compound, symmetry, case, functional, remark, result
a-InGaZnO (In:Ga:Zn = 2:1:2), -, "O atom (neighbours Ga at 1.86 Å (which has 4 O), Zn at 1.95 Å (4 O), Zn at 2.07 Å (2 O), In at 2.43 Å (6 O); 3.3 Å from the defect) at an O vacancy holding one H (charge -1; as H on metal; the missing O was bonded to 2 In and 2 Zn; nearest metals In at 2.2 Å, In at 2.2 Å, Zn at 2.5 Å, Zn at 2.9 Å and Zn at 3.0 Å)", r²SCAN, "not checked against measurements; a learned potential made the glass; it may ionize in a larger cell; metals trap two of the electrons, and in HSE06 such forms are almost never as stable as charge +1; includes a lasting rearrangement of the glass; without the cell's charged background, about 0.2 eV higher per unit of positive charge; with the core hole its sign may differ", initial-state chemical shift of the O 1s binding energy from its mean in the defect-free film 0.66 eV; initial-state O 1s core-level binding energy shift relative to the same atom in the defect-free structure 0.85 eV
free-standing (011) slab of monoclinic (P21/c) HfO₂ with 8 cation layers, -, "37 Å² surface cell, 1 NH₃ added to each of the top and bottom faces", r2SCAN+rVV10, not checked against measurements, "interlayer separation Δz between cation planes 1 and 2 (plane 1 at the surface, two-face average) 1.397 angstrom; interlayer separation Δz between cation planes 2 and 3 (plane 1 at the surface, two-face average) 2.200 angstrom; interlayer separation Δz between cation planes 3 and 4 (plane 1 at the surface, two-face average) 1.503 angstrom; interlayer separation Δz between cation planes 4 and 5 (plane 1 at the surface, two-face average) 2.159 angstrom"
the reaction Mo((CH3)3CN)2(N(CH3)2)2(g) + Si2Cl6(g) + 4 H2(g) → MoSi2(s) + 2 CH3C(CH2)CH3(g) + 2 CH3NCH2(g) + 6 HCl(g) + 2 NH3(g), -, -, ωB97M(2) with measured sublimation enthalpies and rev-vdW-DF2's formation energy of the solid, the same calculation in ωB97M-V missed its lab check, ΔHr at 298 K 4.35 eV
isolated neutral Cl–Cs atom pair, -, "lowest electronic state found, head-on collision, vs. center-of-mass energy", scalar-relativistic PBE0, not checked against measurements, r_min at 1 eV 2.024 angstrom; r_min at 3 eV 1.937 angstrom; r_min at 10 eV 1.741 angstrom; r_min at 30 eV 1.473 angstrom; r_min at 100 eV 1.157 angstrom; r_min at 300 eV 0.860 angstrom
Ge1 In4 La3, I4/mcm, r2SCAN lattice parameters and atomic positions, LAK, -, "(ρ₀λ)_a, constant mean free path 29.5 ×10⁻¹⁶ Ω m²; c-axis ρ₀λ figure of merit in the constant-mean-free-path approximation 31.1 ×10⁻¹⁶ Ω m²; constant-mean-free-path ρλ (harmonic mean over the three principal axes) 30.0 ×10⁻¹⁶ Ω m²"
vitreous Al₃O₃N, -, "reaction Al-N + H2O → Al-OH + H-N of one molecule with one Al-N bond, for cleavage of one typical Al–N bond of length 1.78 Å, Al center bound to 2 O and 2 N, departing N bound to 4 Al, angles at N of 94°, 110° and 116° to the bond", rev-vdW-DF2 on r2SCAN+rVV10 geometries, the same calculation in r2SCAN+rVV10 missed its lab check on reaction energies; a learned potential made the glass; other bonds change too; the search is unsure in glasses with a metal; the attacked bond doesn't fully break, reaction energy relative to the gas-phase molecule and the pristine glass (negative = exothermic) 0.92 eV
rebonded SB-stepped Si(001)-2×1 surface (otherwise bare), -, "reaction H* + H* → H2(g) (recombinative desorption) at two neighbouring rebonded atoms at a step's foot (Ge-H and Ge-H), surface cell area 4.73 nm²", r2SCAN+rVV10, "this method missed its lab check on barriers; a structure isn't fully relaxed; the steps were kept buckled, though a level form with spins is lower in some methods", ΔE‡ 1.54 eV; reverse activation barrier measured from the adsorbed final state 0.15 eV
bare copper(111), -, "reaction Hf(NEtMe)4 → Hf(NEtMe)3* + NEtMe* (Hf(NEtMe)4 = tetrakis(ethylmethylamido)hafnium) at a full inhibitor layer of butanethiol (bound by BuSH → C4H9S* + ½ H2; 6.1 per nm²), lateral cell area 1.48 nm², under 10 Pa of gas", transition-state theory on rev-vdW-DF2//r2SCAN+rVV10, "not checked against measurements; a higher saddle may lie on the way; a surface atom is drawn up, over an unknown barrier; from a constrained structure, not a true saddle; includes a rearrangement of the surface; the top may be a constrained point on the way into the layer; with estimated vibrations", "log k (base 10, k in s⁻¹) for the surface reaction from the adsorbed state at 250 °C -12.2"
Al1 Ir1, Pm-3m, O trapped at a vacancy of Al, RPBE on rescaled r2SCAN geometries, "not checked against measurements; the real crystal is probably full of vacancies, unlike this ideal one", base-10 logarithm of the number of vacancies per host atom needed to bind half of the oxygen atoms at 100 °C -8.5; base-10 logarithm of the number of vacancies per host atom needed to bind half of the oxygen atoms at 400 °C -5.2; base-10 logarithm of the number of vacancies per host atom needed to bind half of the oxygen atoms at 800 °C -3.7
gas-phase reaction PtMe2(cod) + NH3 → PtMe(NH2)(cod) + CH4, -, "cod: 1,5-cyclooctadiene", ωB97M-V//PBE0-D3(BJ), not checked against measurements, reaction enthalpy ΔHr at T = 298 K -13.1 kJ mol⁻¹; ΔGr at 298 K and 1 bar -10 kJ mol⁻¹; ΔGr at 500 K and 1 bar -9 kJ mol⁻¹; ΔGr at 700 K and 1 bar -7 kJ mol⁻¹
RhHg2, P4/mmm, r2SCAN structure, r2SCAN + spin-orbit coupling + Boltzmann transport with a constant mean free path, the same calculation in r2SCAN missed its lab check, 1/(e·abs(mean RH)) at 295 K 4.05 ×10²² cm⁻³; Hall mobility per nanometre of carrier mean free path (T = 295 K) 0.974 cm2/V·s
rutile SnO2, P42/mnm, "Al on Sn's site next to a vacancy of O, charge +2, spin 1/2, about Cs symmetry, nucleus: Sn with 6 O at 2.04 to 2.08 Å, 4.63 Å from the atom with the most spin", HSE, the isotropic part lacks core polarization, a_iso(¹¹⁹Sn) 13.2 MHz; ¹¹⁹Sn dipolar hyperfine coupling T (A∥ = a_iso + 2T) 0.32 MHz